rhombohedral Li$_4$NiHg$_2$Sn (R3m), +1.6% uniaxial strain along [0001], other dimensions held by PET-OMat-S (machine-learned potential) → strain energy per atom 1.029 meV atom⁻¹, σ$_{uniaxial}$ (tensile > 0) 1.187 GPa
Sn2Ge5Se7 (C2/m), -1% uniaxial strain along [001] by SevenNet-l3i5 (machine-learned potential) → strain energy per atom 0.352 meV atom⁻¹, σ$_{uniaxial}$ (tensile > 0) -0.459 GPa
W2Si3C5 (I-4m2), -1% biaxial strain in the (001) plane by PET-OMAD-S (machine-learned potential) → strain energy per atom 2.088 meV atom⁻¹, direction-averaged in-plane stress σ$_{ip}$ (positive for tension) -3.036 GPa
monoclinic Sn$_3$Ge$_2$SiN$_8$ (Pm), -1% biaxial strain in the (001) plane by DFT (r2SCAN) → strain energy per atom 2.393 meV atom⁻¹, direction-averaged in-plane stress σ$_{ip}$ (positive for tension) -2.495 GPa